Simulation summary

## LiNbO3-type ZnSnO3
SevenNet-l3i5+D3(BJ) (machine-learned potential) results
Voigt–Reuss–Hill shear modulus: 70.79 GPa
VRH Young's modulus: 186.6 GPa
c11: 291.3 GPa
c12: 141.0 GPa
c13: 114.2 GPa
c33: 232.2 GPa

## SnGe3Se3Te [Cm, no. 8]
DFT-PBEsol results
Voigt–Reuss–Hill shear modulus: 25.32 GPa
VRH Young's modulus: 64.16 GPa
Poisson's ratio (Voigt–Reuss–Hill average): 0.267
speed of sound (longitudinal, polycrystalline): 3.629 km s⁻¹
transverse elastic wave velocity in the polycrystal: 2.046 km s⁻¹

## Ba4AlInSn2As2 [Pm, no. 6]
DFT-PBEsol results
Voigt–Reuss–Hill shear modulus: 14.17 GPa
VRH Young's modulus: 35.73 GPa
highest Gamma-point phonon wavenumber of the calculated cell: 363.9 cm-1
ΔE_mix vs. P21/m Ba2AlSnAs and P21/m Ba2InSnAs: 2.466 meV per atom
Poisson's ratio (Voigt–Reuss–Hill average): 0.261
speed of sound (longitudinal, polycrystalline): 2.953 km s⁻¹

## CsIO3 [Pmn2_1, no. 31]
SevenNet-0 (machine-learned potential) results
Voigt–Reuss–Hill shear modulus: 10.04 GPa
VRH Young's modulus: 25.08 GPa
Poisson's ratio (Voigt–Reuss–Hill average): 0.249
speed of sound (longitudinal, polycrystalline): 2.533 km s⁻¹
transverse elastic wave velocity in the polycrystal: 1.465 km s⁻¹
elastic-constant Debye temperature T_D: 173.2 K

## Hf2Pt2AlSb [I-42d, no. 122]
MACE-MPA-0+D3(BJ) (machine-learned potential) results
Voigt–Reuss–Hill shear modulus: 61.17 GPa
VRH Young's modulus: 163.0 GPa
c11: 231.8 GPa
c12: 131.1 GPa
c13: 125.9 GPa
c33: 230.0 GPa

## Mg2Au3Bi [P4/mmm, no. 123]
PET-OMat-S (machine-learned potential) results
Voigt–Reuss–Hill shear modulus: 19.50 GPa
VRH Young's modulus: 54.03 GPa
c11: 88.24 GPa
c12: 70.57 GPa
c13: 75.04 GPa
c33: 94.19 GPa

## Rb2CaZn2Se2S2 [Cm, no. 8]
DFT-PBEsol results
Voigt–Reuss–Hill shear modulus: 17.65 GPa
VRH Young's modulus: 44.08 GPa
highest Gamma-point phonon wavenumber of the calculated cell: 315.3 cm-1
ΔE_mix vs. C2/m Rb2CaZn2Se4 and C2/m Rb2CaZn2S4: 5.091 meV per atom
Poisson's ratio (Voigt–Reuss–Hill average): 0.249
speed of sound (longitudinal, polycrystalline): 3.618 km s⁻¹

## RbNaCd2Bi2 [P4mm]
PET-MAD-S 1.6 (machine-learned potential) results
Voigt–Reuss–Hill shear modulus: 9.33 GPa
VRH Young's modulus: 23.95 GPa
c11: 43.76 GPa
c12: 3.81 GPa
c13: 11.55 GPa
c33: 26.41 GPa

## Ba3AlInO6 [Cmcm, no. 63]
MACE-MPA-0 (machine-learned potential) results
Voigt–Reuss–Hill shear modulus: 41.03 GPa
VRH Young's modulus: 107.5 GPa
highest Gamma-point phonon wavenumber of the calculated cell: 616.7 cm-1
ΔE_mix vs. I4/mmm Ba3In2O6 and I4/mmm Ba3Al2O6: -15.15 meV per atom
Poisson's ratio (Voigt–Reuss–Hill average): 0.310
speed of sound (longitudinal, polycrystalline): 5.016 km s⁻¹

## Mg2Zn2Se3Te [Cm, no. 8]
MACE-MPA-0 (machine-learned potential) results
Voigt–Reuss–Hill shear modulus: 19.28 GPa
VRH Young's modulus: 50.84 GPa
Poisson's ratio (Voigt–Reuss–Hill average): 0.319
speed of sound (longitudinal, polycrystalline): 4.159 km s⁻¹
transverse elastic wave velocity in the polycrystal: 2.147 km s⁻¹
elastic-constant Debye temperature T_D: 238.6 K

## RuOs3Te4Se4 [C2/m]
PET-MAD-S 1.6 (machine-learned potential) results
Voigt–Reuss–Hill shear modulus: 80.48 GPa
VRH Young's modulus: 195.1 GPa
highest Gamma-point phonon wavenumber of the calculated cell: 262.0 cm-1
ΔE_mix vs. P2/m OsTeSe and P2/m RuTeSe: 0.778 meV per atom
Poisson's ratio (Voigt–Reuss–Hill average): 0.212
speed of sound (longitudinal, polycrystalline): 4.747 km s⁻¹

## PtCoNiCu3 [Cm, no. 8]
EAM (force field) results
Voigt–Reuss–Hill shear modulus: 57.76 GPa
VRH Young's modulus: 155.2 GPa
highest Gamma-point phonon wavenumber of the calculated cell: 290.6 cm-1
ΔE_mix vs. Amm2 PtNi2Cu3 and Amm2 PtCo2Cu3: 0.269 meV per atom
Poisson's ratio (Voigt–Reuss–Hill average): 0.344
speed of sound (longitudinal, polycrystalline): 4.501 km s⁻¹

## Sc5Al3N8 [R-3m, no. 166]
DFT-PBEsol results
Voigt–Reuss–Hill shear modulus: 157.8 GPa
VRH Young's modulus: 384.4 GPa
c11: 456.7 GPa
c12: 125.7 GPa

## Zn7S3Te2Se2 [Imm2, no. 44]
Stillinger-Weber (force field) results
Voigt–Reuss–Hill shear modulus: 34.50 GPa
VRH Young's modulus: 91.52 GPa
highest Gamma-point phonon wavenumber of the calculated cell: 448.8 cm-1
ΔE_mix vs. Imm2 Zn7S3Te4 and Imm2 Zn7S3Se4: 9.587 meV per atom
Poisson's ratio (Voigt–Reuss–Hill average): 0.327
speed of sound (longitudinal, polycrystalline): 5.209 km s⁻¹

## Hf5ZrN4O6 [Cm]
DFT-PBEsol results
Voigt–Reuss–Hill shear modulus: 77.44 GPa
VRH Young's modulus: 204.4 GPa
Poisson's ratio (Voigt–Reuss–Hill average): 0.320

## Sn5SiGe4 [Cm, no. 8]
SevenNet-0 (machine-learned potential) results
Voigt–Reuss–Hill shear modulus: 12.69 GPa
VRH Young's modulus: 34.71 GPa
highest Gamma-point phonon wavenumber of the calculated cell: 321.7 cm-1
ΔE_mix vs. Cm SnGe and Cm SnSi: 1.323 meV per atom
Poisson's ratio (Voigt–Reuss–Hill average): 0.367
estimated Vickers hardness (empirical correlation): 1.917 GPa

## Y2ZrP3 [I4/mmm, no. 139]
PET-OMat-S (machine-learned potential) results
Voigt–Reuss–Hill shear modulus: 62.19 GPa
VRH Young's modulus: 153.8 GPa
c11: 172.5 GPa
c12: 88.96 GPa
c13: 27.84 GPa
c33: 242.9 GPa

## Sc2TiO5 [Cmcm, no. 63]
SevenNet-0 (machine-learned potential) results
Voigt–Reuss–Hill shear modulus: 58.51 GPa
VRH Young's modulus: 156.1 GPa
Poisson's ratio (Voigt–Reuss–Hill average): 0.334
speed of sound (longitudinal, polycrystalline): 8.166 km s⁻¹
transverse elastic wave velocity in the polycrystal: 4.074 km s⁻¹
elastic-constant Debye temperature T_D: 581.4 K

## Rb3NbSeSTe2 [Cm, no. 8]
DFT-HSE06 results
Voigt–Reuss–Hill shear modulus: 5.10 GPa
VRH Young's modulus: 13.44 GPa
ΔE_mix vs. Fmm2 Rb3NbSe2Te2 and Fmm2 Rb3NbS2Te2: -0.950 meV per atom
Poisson's ratio (Voigt–Reuss–Hill average): 0.316
speed of sound (longitudinal, polycrystalline): 2.275 km s⁻¹
transverse elastic wave velocity in the polycrystal: 1.179 km s⁻¹

## K3NaH4 [Pm-3m]
DFT-PBEsol results
Voigt–Reuss–Hill shear modulus: 12.54 GPa
VRH Young's modulus: 30.13 GPa
Poisson's ratio (Voigt–Reuss–Hill average): 0.201
speed of sound (longitudinal, polycrystalline): 4.726 km s⁻¹
transverse elastic wave velocity in the polycrystal: 2.891 km s⁻¹
elastic-constant Debye temperature T_D: 350.3 K

## V3WCr [C2/m, no. 12]
PET-OMat-S (machine-learned potential) results
Voigt–Reuss–Hill shear modulus: 49.22 GPa
VRH Young's modulus: 136.9 GPa
Poisson's ratio (Voigt–Reuss–Hill average): 0.391
speed of sound (longitudinal, polycrystalline): 5.372 km s⁻¹
transverse elastic wave velocity in the polycrystal: 2.275 km s⁻¹
elastic-constant Debye temperature T_D: 321.0 K

## YSc2GaC [P4/mmm, no. 123]
PET-OMAD-S (machine-learned potential) results
Voigt–Reuss–Hill shear modulus: 75.86 GPa
VRH Young's modulus: 177.2 GPa
c11: 208.9 GPa
c12: 46.43 GPa
c13: 19.68 GPa
c33: 212.7 GPa

## BaSr3Au4Sn4 [C2/m, no. 12]
PET-MAD-S 1.6 (machine-learned potential) results
remark: doubtful: it relaxed to a cell whose proportions differ from the given one's by over 8%
Voigt–Reuss–Hill shear modulus: 22.97 GPa
VRH Young's modulus: 59.02 GPa
highest Gamma-point phonon wavenumber of the calculated cell: 160.6 cm-1
ΔE_mix vs. P63/mmc BaAuSn and P63/mmc SrAuSn: 3.922 meV per atom
Poisson's ratio (Voigt–Reuss–Hill average): 0.285
speed of sound (longitudinal, polycrystalline): 3.124 km s⁻¹

## Sn3Ge2 [Imma, no. 74]
PET-OMAD-S (machine-learned potential) results
Voigt–Reuss–Hill shear modulus: 20.78 GPa
VRH Young's modulus: 54.26 GPa
highest Gamma-point phonon wavenumber of the calculated cell: 227.1 cm-1
Poisson's ratio (Voigt–Reuss–Hill average): 0.305
estimated Vickers hardness (empirical correlation): 3.138 GPa
speed of sound (longitudinal, polycrystalline): 3.641 km s⁻¹